Formula & Space group & System & Theory & Remark & Result \\
\hline
InGa$_{3}$Te$_{4}$ & P6$_{3}$mc, hexagonal & $\mathrm{Ge_{Ga}}$ (site 3 of 3), site fraction 1/18 & r2SCAN+D3(BJ) & - & lattice constant a 4.132 Å; lattice constant c 34.36 Å; mean distance from the doped site to its 4 nearest neighbours 2.693 Å; change in volume per atom 0.043 % \\
Ba$_{2}$SrInGaSn$_{2}$ & P1, triclinic & - & PBEsol & - & density of states within about 0.4 eV of the Fermi level 0.419 states/eV per atom; energy of mixing from Ba3InGaSn2 and Sr3InGaSn2 in the Imm2 structure 7.753 meV/atom \\
(010) KCl$_{2}$ surface & C2/m, monoclinic & t$_{film}$ = 8.7 Å & r²SCAN & - & electron affinity 4.12 eV \\
(11$\bar{2}$0) BeZn$_{4}$S$_{3}$Te$_{2}$ surface & R3m, rhombohedral & t$_{film}$ = 3.9 Å & HSE06 & - & mean distance to the nearest neighbour 2.286 Å; distance between the film's outermost nuclei 3.029 Å; shortest distance between two atoms 2.004 Å \\
Sc3Ir3Ge2Si & P31m & - & r²SCAN & - & density of states within about 0.4 eV of the Fermi level 0.299 states/eV per atom \\
KN$_{2}$O$_{2}$SF$_{5}$ & P2$_{1}$/m, monoclinic & - & LC-ωPBE & - & theoretical widest gap near the Fermi level 11.36 eV; theoretical gap between filled and empty levels 11.36 eV \\
HfWTi2C4 & R-3m & - & HISS & - & density of states within about 0.4 eV of the Fermi level 0.178 states/eV per atom \\
(101) Ca$_{2}$LaAu$_{2}$ surface & P4/mbm, tetragonal & t$_{film}$ = 7.6 Å & r2SCAN+SOC & doubtful: it includes the strain energy of another functional's geometry & surface energy 0.88 J/m² \\
(10$\bar{1}$0) AlTiSiN surface & P6$_{3}$mc, hexagonal & t$_{film}$ = 9.8 Å & r²SCAN & doubtful: the cells may differ in a second way, such as a distortion that only some of them made, so their differences needn't come from the stated change & surface energy 1.23 J/m² \\
VGe$_{3}$O$_{8}$ & Immm, orthorhombic & - & HSE06 & - & magnetic moment 0.08 μB per atom \\
Sn$_{3}$CuO$_{4}$ & Amm2, orthorhombic & two-dimensional crystal, 2 layers thick & MS-PBEl & - & density of states within about 0.2 eV of the Fermi level 0.166 states/eV per atom \\
Ta4WRu3 & I4/mmm & neutral W vacancy, 32-atom cell & PBEsol & - & density of states within about 0.4 eV of the Fermi level 0.813 states/eV per atom \\
Hf$_{2}$Ti$_{2}$S$_{5}$Se$_{3}$ & Pm, monoclinic & $\mathrm{Te_{Se}}$ (site 1 of 3), site fraction 1/6 & LC-ωPBE+SOC & - & theoretical widest gap near the Fermi level 4.549 eV; theoretical gap between filled and empty levels 4.549 eV \\
moncheite (PtTe$_{2}$) & - & $\mathrm{Nb_{Pt}}$, dopant: Nb, 5.56% & r²SCAN & - & lattice constant a 4.043 Å; lattice constant c 5.575 Å; mean distance from the doped site to its 6 nearest neighbours 2.799 Å; change in volume per atom 0.953 % \\
CdClI & P21/m & sheet, 1 layer & PET-OMAD-S+D3(BJ) (machine-learned potential) & - & formation energy -0.93 eV per atom \\
BaIn$_{2}$O$_{4}$ & Fd$\bar{3}$m, cubic & $\mathrm{Vac_{O}}^{0}$, 28-atom cell, μ$_{i}$ = μ$_{i}$(pure element) & r²SCAN & - & formation energy 4.14 eV \\